{"compound": "surface-hydroxylated m-HfO2(001) (7.6 OH_br/nm²)", "system": "C atom (in C2H3O2; bonded to 2 O and C) of reacted acetic acid (split into C2H3O2 (on Hf) and H (on O)), surface coverage 0.95 nm⁻²", "method": "r²SCAN+rVV10", "remark": "other products may be lower", "minimum C–O bond length [Å]": 1.25, "d_max(C–O) [Å]": 1.28, "r(C-C) [Å]": 1.50, "height relative to the topmost heavy atom of the surface before adsorption [Å]": 1.8}
{"compound": "bare (111)-oriented platinum surface", "system": "Cl atom (bonded to 3 Pt of the surface; one of 2 alike) of the adsorbed product of the step MoO2Cl* → MoO2* + Cl* (earlier: MoO2Cl2 dissociates at its bond to Cl), surface coverage 0.94 nm⁻²", "method": "r²SCAN ΔSCF on r²SCAN+rVV10 geometries", "remark": "its lab check passed, but had no case like this; the program warned about the relaxation's electronic state; the product may have lower forms", "Cl 2p3/2 binding energy (referenced to the Fermi level, calibrated to one measured line) [eV]": 198.32}
{"compound": "gaseous SiCl(CH3)3", "method": "ωB97X-D3(BJ)", "net dipole moment [D]": 2.32}
{"compound": "HfN (hafnium(III) nitride)", "space_group": "Fm-3m", "system": "vacancy-mediated migration of Ni, substitutional on the N site, paired with a N vacancy, chemical potentials limited by the elemental phases or spontaneous vacancy formation, competing compounds neglected", "method": "optB86b-vdW on r²SCAN geometries", "remark": "the same calculation in r2SCAN missed its lab check; diffusion in real samples may be far faster", "activation energy of diffusion with equilibrium vacancies, Hf-rich [eV]": 3.03, "activation energy of diffusion with equilibrium vacancies, N-rich [eV]": 4.69}
{"compound": "elementary step CH3O* + * → HCHO* + H* on tetragonal MoSi2(112) with Si termination", "method": "harmonic transition-state theory on rev-vdW-DF2", "remark": "this method missed its lab check on barriers", "log10(kf/s⁻¹) at 200 °C": -4.5, "log10(kf/s⁻¹) at 300 °C": -1.5, "log10(kf/s⁻¹) at 400 °C": 0.6, "log10(k_rev/s⁻¹) at 300 °C, per site at unit coverages": 1.8}
{"compound": "indium zinc oxide (amorphous, 1 In per 1 Zn)", "system": "O atom (bonded to 1 In and 3 Zn; 2.93 Å from the defect) at an O vacancy holding one H (charge +1; as H on metal; the missing O was bonded to 1 In and 3 Zn; nearest metals Zn at 1.9 Å, In at 1.9 Å, Zn at 2.1 Å, Zn at 2.6 Å and Zn at 3.3 Å)", "method": "r2SCAN meta-GGA", "remark": "such values missed their lab check; a learned potential made the glass", "¹⁷O quadrupole coupling constant (C_Q) [MHz]": 1.40, "EFG tensor asymmetry": 0.62}
{"compound": "aqueous half-reaction [Ni(OH)(H2O)5]²⁺ + H⁺ + e⁻ ⇌ [Ni(H2O)6]²⁺", "method": "ωB97M-V/SMD//B3LYP-D4 with no outer waters", "remark": "this method missed its lab check; the method's mean absolute error on like measurements is 0.49 V; a ligand is largely a radical, so the oxidation state is only formal", "E° vs SHE [V]": 2.82}
{"compound": "the reaction CH3N(CH3)CH2C(CH3)(O)O* + O* → CH3N(CH2)CH2C(CH3)(O)O* + OH* on Cu(111)", "method": "optB88-vdW//rev-vdW-DF2", "remark": "not checked against measurements", "ΔE of reaction with adsorbates at infinite separation [eV]": 0.12}
{"compound": "amorphous In-Ga-Zn oxide (In:Ga:Zn = 3:1:1)", "system": "In atom (bonded to 6 O; 3.94 Å from the defect) at interstitial H (charge +1; as a hydroxyl; nearest metals Zn at 2.4 Å, Zn at 2.4 Å, In at 2.6 Å, Zn at 2.8 Å and Zn at 2.9 Å)", "method": "r2SCAN meta-GGA", "remark": "such values missed their lab check, which had only other elements; a learned potential made the glass", "¹¹⁵In nuclear quadrupole coupling constant (C_Q) [MHz]": 182, "EFG tensor asymmetry": 0.56}
{"compound": "amorphous Si40O70 cell representing SiOₓ at x = 1.75", "system": "reaction Si-O + HF → Si-F + H-O of one molecule with one Si-O bond, for one 1.63 Å Si–O bond chosen for its low-energy transition state, attacked Si coordinated by 4 O, leaving O by 2 Si, Si–O–Si angle 119°", "method": "r²SCAN on r²SCAN+rVV10 geometries", "remark": "the same calculation in r2SCAN+rVV10 missed its lab check on reaction energies; the glass is a bond-switching model; the attacked bond doesn't fully break", "energy change on reaction, starting from the free gas and the gas-free glass (negative when favoured) [eV]": 0.05}
{"compound": "the gas-phase dissociation VO(OMe)2 → VO(OMe) + OCH3", "method": "CCSD(T)//ωB97X-D3(BJ)", "remark": "not checked against measurements; some of this molecule's thresholds have a large triples correction", "ΔE_diss(0 K) [eV]": 4.66}
{"compound": "one Cr atom on a substrate-free 1T-SnS2 single layer with an isolated S vacancy in the upper atomic plane of S", "method": "RPBE on r²SCAN+rVV10 geometries", "remark": "the same calculation in r2SCAN+rVV10 missed its lab check; a lower state that displaces an atom of the sheet isn't counted", "adsorption energy at the most stable site, relative to the isolated atom (positive = bound) [eV]": 3.93, "energy relative to an adatom on the pristine sheet at its deepest site [eV]": -1.00}